DFT results

Calculations on Sn₂TiS₃Se₃ in P3m1 with DFT (LDA) (remark: doubtful: the gap is so narrow that the bands may be crossed or inverted) yield a calculated band gap of 0.1 eV.
With GFN1-xTB (tight binding), we obtain for SnSi₄C₅ in R3m a hole mass (harmonic mean over directions) of 1.523 m_e.